According to r²SCAN, scandium zirconium gallium nitride (Sc₄Zr₂Ga₃N₃) [No. 15] has a zz component of the Zr electric-field-gradient tensor in its principal axis system of 2.07 ×10²¹ V/m², an electric field gradient asymmetry η at the zirconium nucleus of 0.34, an absolute value of eQV_zz/h at the zirconium nucleus of 8.80 MHz and a highest Zr NQR frequency of 2.58 MHz.
According to r²SCAN, TiTa3Fe8 [R3m] has a zz component of the Ti electric-field-gradient tensor in its principal axis system of 0.14 ×10²¹ V/m², an electric field gradient asymmetry η at the titanium nucleus of 0.00, an absolute value of eQV_zz/h at the titanium nucleus of 0.810 MHz and a highest Ti NQR frequency of 0.173 MHz.
At the r²SCAN level, intermetallic MnAu₈Al₂ [No. 2] shows a zz component of the Mn electric-field-gradient tensor in its principal axis system of 5.22 ×10²¹ V/m², an electric field gradient asymmetry η at the manganese nucleus of 0.19, an absolute value of eQV_zz/h at the manganese nucleus of 41.6 MHz, a highest Mn NQR frequency of 12.4 MHz, a zz component of the Al electric-field-gradient tensor in its principal axis system of -0.85 ×10²¹ V/m² and an electric field gradient asymmetry η at the aluminum nucleus of 0.77.
At the r²SCAN level, K₂BiMoO₈P [No. 73] shows a zz component of the P electric-field-gradient tensor in its principal axis system of 1.71 ×10²¹ V/m² and an electric field gradient asymmetry η at the phosphorus nucleus of 0.01.
According to r²SCAN, intermetallic Mg₃Pd₂Ga [No. 227] has a zz component of the Mg electric-field-gradient tensor in its principal axis system of -1.80 ×10²¹ V/m², an electric field gradient asymmetry η at the magnesium nucleus of 0.27, an absolute value of eQV_zz/h at the magnesium nucleus of 8.65 MHz, a highest Mg NQR frequency of 2.56 MHz, a zz component of the Pd electric-field-gradient tensor in its principal axis system of -5.84 ×10²¹ V/m² and an electric field gradient asymmetry η at the palladium nucleus of 0.00.
At the r2SCAN+U+rVV10 level, Mn₃OCl₅ [No. 2] shows a zz component of the O electric-field-gradient tensor in its principal axis system of -7.83 ×10²¹ V/m², an electric field gradient asymmetry η at the oxygen nucleus of 0.70, an absolute value of eQV_zz/h at the oxygen nucleus of 4.85 MHz and a highest O NQR frequency of 1.35 MHz.
At the r²SCAN level, intermetallic Ca₂Rh₃Al₉ [No. 63] shows a zz component of the Ca electric-field-gradient tensor in its principal axis system of -0.51 ×10²¹ V/m², an electric field gradient asymmetry η at the calcium nucleus of 0.91, an absolute value of eQV_zz/h at the calcium nucleus of 0.506 MHz and a highest Ca NQR frequency of 0.099 MHz.
According to r²SCAN, intermetallic Sr₂CuZn₃ [No. 69] has a zz component of the Cu electric-field-gradient tensor in its principal axis system of 4.04 ×10²¹ V/m², an electric field gradient asymmetry η at the copper nucleus of 0.07, an absolute value of eQV_zz/h at the copper nucleus of 21.5 MHz and a highest Cu NQR frequency of 10.8 MHz.
According to r²SCAN, copper manganese titanium sulfide (CuMnTiS₄) [No. 74] has a zz component of the Cu electric-field-gradient tensor in its principal axis system of -1.35 ×10²¹ V/m², an electric field gradient asymmetry η at the copper nucleus of 0.75, an absolute value of eQV_zz/h at the copper nucleus of 7.19 MHz, a highest Cu NQR frequency of 3.91 MHz, a zz component of the Mn electric-field-gradient tensor in its principal axis system of 1.56 ×10²¹ V/m² and an electric field gradient asymmetry η at the manganese nucleus of 0.14.
At the r²SCAN level, SrCoGa5 [P4/mmm] shows a zz component of the Sr electric-field-gradient tensor in its principal axis system of 0.98 ×10²¹ V/m², an electric field gradient asymmetry η at the strontium nucleus of 0.00, an absolute value of eQV_zz/h at the strontium nucleus of 7.26 MHz, a highest Sr NQR frequency of 1.21 MHz, a zz component of the Co electric-field-gradient tensor in its principal axis system of -1.89 ×10²¹ V/m² and an electric field gradient asymmetry η at the cobalt nucleus of 0.00.
According to r²SCAN, Ru₅Nb₂B₂Sb [No. 127] has a zz component of the Nb electric-field-gradient tensor in its principal axis system of -8.17 ×10²¹ V/m², an electric field gradient asymmetry η at the niobium nucleus of 0.86, an absolute value of eQV_zz/h at the niobium nucleus of 63.2 MHz, a highest Nb NQR frequency of 9.87 MHz, a zz component of the B electric-field-gradient tensor in its principal axis system of -0.20 ×10²¹ V/m² and an electric field gradient asymmetry η at the boron nucleus of 0.98.
According to r2SCAN+U, AgNiF6 [P21/c] has a zz component of the Ag electric-field-gradient tensor in its principal axis system of -8.65 ×10²¹ V/m², an electric field gradient asymmetry η at the silver nucleus of 0.08, a zz component of the Ni electric-field-gradient tensor in its principal axis system of -11.4 ×10²¹ V/m², an electric field gradient asymmetry η at the nickel nucleus of 0.08, an absolute value of eQV_zz/h at the nickel nucleus of 44.5 MHz and a highest Ni NQR frequency of 22.3 MHz.
At the r2SCAN+rVV10 level, rubidium tin fluoride (RbSnF₃) [No. 59] shows a zz component of the Rb electric-field-gradient tensor in its principal axis system of 3.19 ×10²¹ V/m², an electric field gradient asymmetry η at the rubidium nucleus of 0.62, an absolute value of eQV_zz/h at the rubidium nucleus of 10.3 MHz, a highest Rb NQR frequency of 5.47 MHz, a zz component of the Sn electric-field-gradient tensor in its principal axis system of -27.5 ×10²¹ V/m² and an electric field gradient asymmetry η at the tin nucleus of 0.16.
At the r²SCAN level, CaY2Al6 [P6/mmm] shows a zz component of the Al electric-field-gradient tensor in its principal axis system of 2.16 ×10²¹ V/m², an electric field gradient asymmetry η at the aluminum nucleus of 0.06, an absolute value of eQV_zz/h at the aluminum nucleus of 7.67 MHz and a highest Al NQR frequency of 2.30 MHz.
At the r2SCAN+U+rVV10 level, thallium cobalt chloride (Tl₅CoCl₈) [No. 119] shows a zz component of the Co electric-field-gradient tensor in its principal axis system of 16.2 ×10²¹ V/m², an electric field gradient asymmetry η at the cobalt nucleus of 0.05, an absolute value of eQV_zz/h at the cobalt nucleus of 165 MHz and a highest Co NQR frequency of 35.2 MHz.
At the r2SCAN+U level, VNiAsO₆ [No. 163] shows a zz component of the Ni electric-field-gradient tensor in its principal axis system of -0.43 ×10²¹ V/m², an electric field gradient asymmetry η at the nickel nucleus of 0.00, an absolute value of eQV_zz/h at the nickel nucleus of 1.69 MHz, a highest Ni NQR frequency of 0.844 MHz, a zz component of the V electric-field-gradient tensor in its principal axis system of 2.79 ×10²¹ V/m² and an electric field gradient asymmetry η at the vanadium nucleus of 0.00.
At the r²SCAN level, langbeinite-type Be₃Cd₂Rb₂F₁₂ shows a zz component of the Be electric-field-gradient tensor in its principal axis system of 0.037 ×10²¹ V/m², an electric field gradient asymmetry η at the beryllium nucleus of 0.76, an absolute value of eQV_zz/h at the beryllium nucleus of 0.047 MHz and a highest Be NQR frequency of 0.026 MHz.
At the r2SCAN+rVV10 level, TiCs₂I₅Br [No. 107] shows a zz component of the Cs electric-field-gradient tensor in its principal axis system of 1.20 ×10²¹ V/m², an electric field gradient asymmetry η at the cesium nucleus of 0.13, an absolute value of eQV_zz/h at the cesium nucleus of 0.100 MHz, a highest Cs NQR frequency of 0.021 MHz, a zz component of the Ti electric-field-gradient tensor in its principal axis system of -1.16 ×10²¹ V/m² and an electric field gradient asymmetry η at the titanium nucleus of 0.00.
According to r2SCAN+rVV10, KPmSe2 [R-3m] has a zz component of the K electric-field-gradient tensor in its principal axis system of -1.15 ×10²¹ V/m², an electric field gradient asymmetry η at the potassium nucleus of 0.00, an absolute value of eQV_zz/h at the potassium nucleus of 1.67 MHz, a highest K NQR frequency of 0.836 MHz, a zz component of the Se electric-field-gradient tensor in its principal axis system of 0.13 ×10²¹ V/m² and an electric field gradient asymmetry η at the selenium nucleus of 0.00.
According to r2SCAN+rVV10, francium silver copper chloride (FrAgCu₂Cl₄) [No. 23] has a zz component of the Fr electric-field-gradient tensor in its principal axis system of 15.5 ×10²¹ V/m², an electric field gradient asymmetry η at the francium nucleus of 0.09, a zz component of the Ag electric-field-gradient tensor in its principal axis system of 1.35 ×10²¹ V/m², an electric field gradient asymmetry η at the silver nucleus of 0.52, a zz component of the Cu electric-field-gradient tensor in its principal axis system of -8.12 ×10²¹ V/m² and an electric field gradient asymmetry η at the copper nucleus of 0.07.
According to r2SCAN+U, NiSbF₅ [No. 2] has a zz component of the Sb electric-field-gradient tensor in its principal axis system of -25.5 ×10²¹ V/m², an electric field gradient asymmetry η at the antimony nucleus of 0.65, an absolute value of eQV_zz/h at the antimony nucleus of 334 MHz and a highest Sb NQR frequency of 93.8 MHz.
At the r2SCAN+U level, lithium cerium fluoride (Li₆Ce₄F₁₉) [No. 197] shows a zz component of the Li electric-field-gradient tensor in its principal axis system of 0.12 ×10²¹ V/m², an electric field gradient asymmetry η at the lithium nucleus of 0.86, an absolute value of eQV_zz/h at the lithium nucleus of 0.119 MHz and a highest Li NQR frequency of 0.067 MHz.
At the r²SCAN level, NaBa4Ga2B8O18Br3 [P42nm] shows a zz component of the Na electric-field-gradient tensor in its principal axis system of -1.39 ×10²¹ V/m², an electric field gradient asymmetry η at the sodium nucleus of 0.12, an absolute value of eQV_zz/h at the sodium nucleus of 3.49 MHz, a highest Na NQR frequency of 1.75 MHz, a zz component of the Ba electric-field-gradient tensor in its principal axis system of -9.02 ×10²¹ V/m² and an electric field gradient asymmetry η at the barium nucleus of 0.93.
At the r²SCAN level, vanadium chromium carbide (V₃CrC) [No. 12] shows a zz component of the Cr electric-field-gradient tensor in its principal axis system of 3.50 ×10²¹ V/m², an electric field gradient asymmetry η at the chromium nucleus of 0.44, an absolute value of eQV_zz/h at the chromium nucleus of 12.7 MHz, a highest Cr NQR frequency of 6.55 MHz, a zz component of the C electric-field-gradient tensor in its principal axis system of -0.71 ×10²¹ V/m² and an electric field gradient asymmetry η at the carbon nucleus of 0.98.
At the r2SCAN+U+rVV10 level, cesium silver vanadium chloride (CsAgV₂Cl₈) [No. 147] shows a zz component of the Cs electric-field-gradient tensor in its principal axis system of 0.34 ×10²¹ V/m², an electric field gradient asymmetry η at the cesium nucleus of 0.00, an absolute value of eQV_zz/h at the cesium nucleus of 0.029 MHz, a highest Cs NQR frequency of 0.006 MHz, a zz component of the Ag electric-field-gradient tensor in its principal axis system of -0.65 ×10²¹ V/m² and an electric field gradient asymmetry η at the silver nucleus of 0.00.
At the r²SCAN level, intermetallic Y₂CoZn [No. 123] shows a zz component of the Y electric-field-gradient tensor in its principal axis system of 0.26 ×10²¹ V/m², an electric field gradient asymmetry η at the yttrium nucleus of 0.00, a zz component of the Co electric-field-gradient tensor in its principal axis system of 0.43 ×10²¹ V/m², an electric field gradient asymmetry η at the cobalt nucleus of 0.00, an absolute value of eQV_zz/h at the cobalt nucleus of 4.33 MHz and a highest Co NQR frequency of 0.927 MHz.
At the r²SCAN level, N₂H₈NaGaF₆ [No. 225] shows a zz component of the Na electric-field-gradient tensor in its principal axis system of 0.00 ×10²¹ V/m², a zz component of the Ga electric-field-gradient tensor in its principal axis system of 0.00 ×10²¹ V/m², a zz component of the N electric-field-gradient tensor in its principal axis system of 0.00 ×10²¹ V/m², a zz component of the H electric-field-gradient tensor in its principal axis system of 3.25 ×10²¹ V/m², an electric field gradient asymmetry η at the hydrogen nucleus of 0.00 and an absolute value of eQV_zz/h at the hydrogen nucleus of 0.224 MHz.
According to r²SCAN, intermetallic Ba₈AgSn₂ [No. 12] has a zz component of the Ag electric-field-gradient tensor in its principal axis system of 3.12 ×10²¹ V/m², an electric field gradient asymmetry η at the silver nucleus of 0.87, a zz component of the Sn electric-field-gradient tensor in its principal axis system of -3.92 ×10²¹ V/m² and an electric field gradient asymmetry η at the tin nucleus of 0.85.
According to r²SCAN, hafnium titanium bismuth arsenide (HfTiBiAs) [No. 187] has a zz component of the Hf electric-field-gradient tensor in its principal axis system of -3.23 ×10²¹ V/m², an electric field gradient asymmetry η at the hafnium nucleus of 0.00, an absolute value of eQV_zz/h at the hafnium nucleus of 264 MHz, a highest Hf NQR frequency of 56.5 MHz, a zz component of the Ti electric-field-gradient tensor in its principal axis system of -1.16 ×10²¹ V/m² and an electric field gradient asymmetry η at the titanium nucleus of 0.00.
According to r²SCAN, Ti2MnNiPd2Al2 [P-4m2] has a zz component of the Al electric-field-gradient tensor in its principal axis system of -0.51 ×10²¹ V/m², an electric field gradient asymmetry η at the aluminum nucleus of 0.64, an absolute value of eQV_zz/h at the aluminum nucleus of 1.82 MHz and a highest Al NQR frequency of 0.512 MHz.
At the r²SCAN level, barium calcium silicide (BaCaSi₄) [No. 55] shows a zz component of the Ba electric-field-gradient tensor in its principal axis system of -1.00 ×10²¹ V/m², an electric field gradient asymmetry η at the barium nucleus of 0.14, an absolute value of eQV_zz/h at the barium nucleus of 5.70 MHz, a highest Ba NQR frequency of 2.86 MHz, a zz component of the Ca electric-field-gradient tensor in its principal axis system of -1.00 ×10²¹ V/m² and an electric field gradient asymmetry η at the calcium nucleus of 0.22.
According to r²SCAN, intermetallic Sr₂Pd₅Au₁₂ [No. 166] has a zz component of the Sr electric-field-gradient tensor in its principal axis system of 1.93 ×10²¹ V/m², an electric field gradient asymmetry η at the strontium nucleus of 0.00, an absolute value of eQV_zz/h at the strontium nucleus of 14.2 MHz and a highest Sr NQR frequency of 2.37 MHz.